First-principles data

amorphous InGaZnO4, O atom (bonded to 1 In, 1 Ga and 1 Zn; to 2 In, 1 Ga and 1 Zn without the defect; 2.99 Å from the defect) at interstitial H (charge -1; as a hydroxyl; nearest metals Ga at 2.3 Å, Ga at 2.5 Å, Zn at 2.8 Å, In at 2.9 Å and In at 3.0 Å) by r²SCAN (remark: such values missed their lab check; a learned potential made the glass; it may ionize in a larger cell; metals trap two of the electrons, and in HSE06 such forms are almost never as stable as charge +1; includes a lasting rearrangement of the glass) → ¹⁷O C_Q 4.82 MHz, η (EFG) 0.27